crystal, case, functional, restoring force on Si(OH) at 59.42 fs [eV/Å], restoring force on Si(OH) at 72.65 fs [eV/Å], restoring force on Si(OH) at 87.98 fs [eV/Å]
β-Si3N4(0001) with OH and NH coverages of 6.0 and 6.0 nm⁻², "recoil ejection of Si(OH) from the surface, individual trajectory after a 22.09 eV surface-normal kick toward the vacuum on Si(OH) as a whole, linked to the slab by 3 Si–N bonds, its Si located 1.31 Å below the uppermost atom, 1.50 nm² cell at 0 K", r²SCAN molecular dynamics, 1.00, 1.06, 0.52